Calculated properties

F6 Hg1 Na1 Tl1 (P42nm) was studied in r2SCAN with spin–orbit coupling, where its valence spin splitting equals 5 meV and its conduction spin splitting equals 0.00 meV. Ag1 Ca1 (Pnma) was studied in DFT (r2SCAN), where its elastic constant (C11) equals 48.7 GPa, its elastic constant (C12) equals 33.2 GPa, its elastic constant (C13) equals 25.9 GPa, its elastic constant (C22) equals 61.5 GPa, its elastic constant (C23) equals 33.9 GPa and its elastic constant (C33) equals 58.5 GPa. PbReO4F (C2/m) was studied in r2SCAN+rVV10, where its hole mass (at 3° from [101]) equals 1.4 m_e, its hole mass (along b) equals 2.0 m_e and its hole mass (at 13° from [10−1]) equals 2.2 m_e. As1 Pd3 Sb2 Sr2 (Immm) was studied in DFT (r2SCAN), where its permittivity at 633 nm (ε1) equals 1.5 and its permittivity at 633 nm (ε2) equals 11. Ge1 Ni6 Pt5 (Immm) was studied in DFT (r2SCAN), where its net magnetic moment equals 0.49 μB/atom. Ca2 Pd2 Zn15 (R-3m) was studied in DFT (r2SCAN), where its shear modulus equals 43.9 GPa, its Young's modulus equals 113 GPa, its Poisson ratio equals 0.28, its density equals 7.05 g/cm³, its hydrostatic bulk modulus equals 86.5 GPa and its universal anisotropy index equals 0.21. Ga1 La1 Rh2 (Pmmn) was studied in DFT (r2SCAN), where its interband ε2 (3 eV) equals 16 and its interband ε2 (5 eV) equals 6.1. Ba1 Mg3 Zn1 (P21/m) was studied in DFT (r2SCAN), where its colour CIELAB (L*) equals 86, its colour CIELAB (a*) equals 0.00, its colour CIELAB (b*) equals 2 and its colour CIELAB (C*) equals 2. Ca4MgSe5 (R-3m) was studied in r2SCAN+rVV10, where its hole mass (in the ab plane) equals 0.97 m_e and its hole mass (along c) equals 0.57 m_e. Within DFT (r2SCAN), Ti5Al (Cmmm) is found to have a states at the Fermi level of 0.80 per eV per atom. N1 O6 Te1 Y1 (Cmce) was studied in r2SCAN+rVV10, where its mean Bader basin volume (Y) equals 12.3 Å³, its mean Bader basin volume (N) equals 6.3 Å³, its mean Bader basin volume (Te) equals 19.7 Å³ and its mean Bader basin volume (O) equals 14.9 Å³. Within HSE06 with spin–orbit coupling, orthorhombic palladium diselenide is found to have an electron mass in the lightest direction of 0.30 m_e, an electron mass in the heaviest direction of 0.62 m_e, an electron density of states mass of 0.91 m_e, an effective density of conduction states at 300 K of 2.2e+19 per cm³, a hole mass of 0.57 m_e and a hole mass in the lightest direction of 0.23 m_e.